Simulation summary

r2SCAN meta-GGA gives KNiCu5AlAs2 (R3m, #160) a modulus of rigidity (G) of 28 GPa and an elastic modulus of 76 GPa.
HSE06 hybrid DFT gives LiMnScWO6 (R3) a magnetic moment of 0.00 μB/atom.
r2SCAN meta-GGA gives HfBeSi (P6_3/mmc, #194) a modulus of rigidity (G) of 127 GPa and an elastic modulus of 298 GPa.
r2SCAN meta-GGA predicts that Bi2TiO5 (130) (P1, #1) (remark: may be polar) has a specific surface energy of 0.99 J m-2.